{"formula": "TaMnRuGa", "sg": "F-43m, No. 216", "xc": "GAM", "N(E) within ~0.4 eV of EF [states/eV per atom]": 0.776, "spin polarization ratio near the Fermi energy [%]": -79.59, "largest atomic spin magnetic moment [μB]": 1.264}
{"formula": "Ti2Ir", "sg": "I4/mmm, No. 139", "case": "neutral vacancy on the titanium sublattice, supercell of 27 atoms", "xc": "LDA", "N(E) within ~0.4 eV of EF [states/eV per atom]": 0.849}
{"formula": "Ru6Ta5MoNi4", "sg": "Fmm2, No. 42", "xc": "N12", "N(E) within ~0.4 eV of EF [states/eV per atom]": 1.048}
{"formula": "AgCuSbS4", "sg": "Imma", "case": "neutral Ag vacancy, 28-atom cell", "xc": "r2SCAN", "N(E) within ~0.4 eV of EF [states/eV per atom]": 0.371}
{"formula": "CrMn3S6", "sg": "R-3, No. 148", "case": "titanium-on-manganese substitution (site 2 of 2), on 1 of 9 sublattice sites", "xc": "PBEsol", "N(E) within ~0.4 eV of EF [states/eV per atom]": 0.598, "spin polarization ratio near the Fermi energy [%]": -11.82, "cell spin magnetic moment [μB]": 12.67, "largest atomic spin magnetic moment [μB]": 2.329}
{"formula": "TaMo", "sg": "I4/mmm, No. 139", "case": "titanium-on-tantalum substitution (8-fold site), on 1 of 16 sublattice sites", "xc": "r2SCAN", "N(E) within ~0.4 eV of EF [states/eV per atom]": 0.686}
{"formula": "rock-salt indium arsenide", "sg": "Fm-3m, No. 225", "case": "scandium-on-indium substitution, on 1 of 16 sublattice sites", "xc": "r2SCAN", "N(E) within ~0.4 eV of EF [states/eV per atom]": 0.493}
{"formula": "CsCl-type PdCu", "case": "gallium-on-copper substitution, x_Ga = 12.5%", "xc": "PBEsol", "N(E) within ~0.4 eV of EF [states/eV per atom]": 0.482}
{"formula": "CaNbSi2O7", "sg": "C2, No. 5", "case": "neutral vacancy on the oxygen sublattice (site 2 of 4), supercell of 33 atoms", "xc": "r2SCAN", "N(E) within ~0.4 eV of EF [states/eV per atom]": 0.372}
{"formula": "Ta2Mn3Si", "sg": "P6_3/mmc, No. 194", "xc": "HISS", "N(E) within ~0.4 eV of EF [states/eV per atom]": 0.367, "spin polarization ratio near the Fermi energy [%]": -16.30, "largest atomic spin magnetic moment [μB]": 2.839}
{"formula": "L12 titanium trialuminide", "case": "lead-on-titanium substitution, on 1 of 8 sublattice sites", "xc": "r2SCAN+SOC", "N(E) within ~0.4 eV of EF [states/eV per atom]": 0.516}
{"formula": "MnCoPd3Ni3", "sg": "P4mm, No. 99", "xc": "LDA", "N(E) within ~0.4 eV of EF [states/eV per atom]": 1.276, "spin polarization ratio near the Fermi energy [%]": -45.75, "largest atomic spin magnetic moment [μB]": 3.335}
{"formula": "TiIrCo4", "sg": "F-43m", "case": "Fe substituting for Co, 1 in 16", "xc": "PBEsol", "N(E) within ~0.4 eV of EF [states/eV per atom]": 1.205, "spin polarization ratio near the Fermi energy [%]": -47.98, "cell spin magnetic moment [μB]": 24.21, "largest atomic spin magnetic moment [μB]": 2.297}
{"formula": "Sc2Pt3Al", "sg": "R-3m, No. 166", "case": "hafnium-on-scandium substitution, x_Hf = 12.5%", "xc": "r2SCAN", "N(E) within ~0.4 eV of EF [states/eV per atom]": 0.513}
{"formula": "SnSbTe3", "sg": "P2_1/m, No. 11", "xc": "rVV10", "N(E) within ~0.4 eV of EF [states/eV per atom]": 0.495}
{"formula": "Y5N", "sg": "R-3m, No. 166", "xc": "HSE06", "N(E) within ~0.4 eV of EF [states/eV per atom]": 0.890}
{"formula": "VNi14Ge", "sg": "P4/mmm, No. 123", "xc": "r2SCAN+rVV10", "remark": "doubtful", "N(E) within ~0.4 eV of EF [states/eV per atom]": 0.994, "spin polarization ratio near the Fermi energy [%]": -62.55, "largest atomic spin magnetic moment [μB]": 0.921}
{"formula": "Ni3CuO", "sg": "Pm-3m, No. 221", "case": "neutral nickel antisite on the copper site, supercell of 40 atoms", "xc": "MS1", "N(E) within ~0.4 eV of EF [states/eV per atom]": 0.871, "spin polarization ratio near the Fermi energy [%]": -50.56, "largest atomic spin magnetic moment [μB]": 1.176}
{"formula": "Zr3Ti3GaBiSb", "sg": "P-6, No. 174", "xc": "r2SCAN", "N(E) within ~0.4 eV of EF [states/eV per atom]": 0.486, "energy of mixing ΔE_mix (reference states: Zr3Ti3GaSb2 and Zr3Ti3GaBi2, both in space group P-62m) [meV atom⁻¹]": 1.278}
{"formula": "BaPd3Ga4", "sg": "P4/mmm, No. 123", "case": "gold-on-palladium substitution (8-fold site), x_Au = 16.7%", "xc": "HSE03", "N(E) within ~0.4 eV of EF [states/eV per atom]": 0.365}
{"formula": "CaFeCoC2", "sg": "I-4m2, No. 119", "case": "cadmium-on-calcium substitution, on 1 of 5 sublattice sites", "xc": "HSE06", "N(E) within ~0.4 eV of EF [states/eV per atom]": 0.212}
{"formula": "WMoRuIr", "sg": "Pmmm, No. 47", "xc": "r2SCAN", "N(E) within ~0.4 eV of EF [states/eV per atom]": 0.740}
{"formula": "MgPd14Sb", "sg": "P4/mmm", "xc": "HSE06", "N(E) within ~0.4 eV of EF [states/eV per atom]": 0.697}
{"formula": "La3SnO2", "sg": "I4/mmm, No. 139", "case": "phosphorus-on-oxygen substitution, on 1 of 10 sublattice sites", "xc": "PBEsol", "N(E) within ~0.4 eV of EF [states/eV per atom]": 0.411}